Formula, Case, Method, Remark, Result
amorphous 2:1:3 indium-gallium-zinc oxide, "Zn atom (neighbours O at 1.92, 2.01 and 2.13 Å; H at 1.59 Å; nearest metal Zn at 2.86 Å; 1.59 Å from the defect) at interstitial H (charge -1; as H on metal; nearest metals Zn at 1.6 Å, Zn at 1.7 Å, In at 2.9 Å, In at 3.1 Å and Zn at 3.3 Å)", LAK on r2SCAN geometries, such values missed their lab check; a learned potential made the glass; usually not the lowest form at this charge, quadrupole coupling C_Q of ⁶⁷Zn 25.8 MHz; field-gradient asymmetry η 0.77
amorphous InGaZnO4 (cooled at 270 K/ps), "Zn atom (bonded to 4 O; 3.85 Å from the defect) at an O vacancy (charge +2; the missing O was bonded to 1 In and 2 Zn; nearest metals Zn at 2.6 Å, Zn at 2.7 Å, In at 3.1 Å, Zn at 3.5 Å and Ga at 3.6 Å)", HSE06 on r2SCAN geometries, such values missed their lab check; a learned potential made the glass; includes a lasting rearrangement of the glass, quadrupole coupling C_Q of ⁶⁷Zn 24.4 MHz
amorphous 1:2:1 indium-gallium-zinc oxide, "Zn atom (with a share of the trapped electrons; neighbours O at 1.97, 1.97 and 2.20 Å; nearest metal Zn at 2.47 Å; 3.68 Å from the defect) at interstitial H (charge -1; as a hydroxyl; nearest metals Ga at 2.5 Å, Ga at 2.6 Å, Ga at 2.6 Å, In at 2.7 Å and Ga at 3.4 Å)", LAK on r2SCAN geometries, "such values missed their lab check; a learned potential made the glass; metals trap two of the electrons, and in HSE06 such forms are almost never as stable as charge +1; includes a lasting rearrangement of the glass", quadrupole coupling C_Q of ⁶⁷Zn 23.8 MHz; field-gradient asymmetry η 0.52
amorphous 1:1:4 indium-gallium-zinc oxide, "Zn atom (bonded to 5 O; 3.97 Å from the defect) at interstitial H (charge +1; as a hydroxyl; nearest metals Ga at 2.5 Å, Zn at 2.5 Å, Zn at 2.6 Å, Zn at 2.7 Å and In at 2.8 Å)", DFT (r2SCAN), such values missed their lab check; a learned potential made the glass, quadrupole coupling C_Q of ⁶⁷Zn -7.8 MHz; field-gradient asymmetry η 0.74